r²SCAN on r²SCAN+rVV10 geometries predicts that a surface Ga atom (bonded to H and 3 O; 1.8 Å below the adsorbate-free surface's top heavy atom) beside reacted SiH4 (split into SiH3 (on O) and H (on Ga)) on bare amorphous InGaZnO4 (coverage 0.86 per nm²) (remark: one small patch, and a learned potential made the glass; other products may be lower) has an initial-state Bader charge of Ga (no core hole) of 1.59 e and an atoms-in-molecules (AIM) charge on Ga with the core vacancy present and its charge counted of 1.97 e.
DFT (r2SCAN) gives the Sb_Ga defect in wurtzite GaN (charge +2, atom: Ga with 4 N at 1.92 to 2.01 Å, 3.3 Å from the defect) a ground-state partial charge on gallium from Bader analysis of 1.62 e and a shift in the QTAIM atomic charge of Ga from its value in the defect-free crystal of 0.01 e.
DFT (r2SCAN) predicts that the F_O-S_O complex in β-Ga₂O₃ (charge +1, on the O site with 3 Ga at 1.84 to 1.94 Å, atom: Ga with 3 O at 1.81 to 1.83 Å and 1 F at 1.95 Å, 1.9 Å from the defect) has a ground-state partial charge on gallium from Bader analysis of 1.93 e and a shift in the QTAIM atomic charge of Ga from its value in the defect-free crystal of 0.02 e.